First-principles data

r2SCAN meta-GGA run on FeAlPb (I4mm) (remark: doubtful: two programs disagree under PBEsol) finished: bulk elastic modulus = 57 GPa
r2SCAN meta-GGA run on Zn₂Pt₃Mg₃ (Immm) finished: ΔEf = -0.7 eV per atom
DFT (PBEsol) run on Hg4MnSe4Te (I-4) finished: density of states within about 0.2 eV of the Fermi energy = 0.058 states/eV per atom, spin polarization ratio near the Fermi energy = 66.69 %, maximum atom-resolved spin moment = 4.117 Bohr magnetons, MCA energy (positive for easy-axis anisotropy) = -0.004 meV per atom, MAE density (easy axis if positive) = -0.022 MJ/m³, local orbital moment on the most magnetic species = 0.013 Bohr magnetons
PET-OMat-S+D3(BJ) (machine-learned potential) run on Al₂GaTl₂N₅ (I4̄m2) finished: ΔEf = -0.3 eV per atom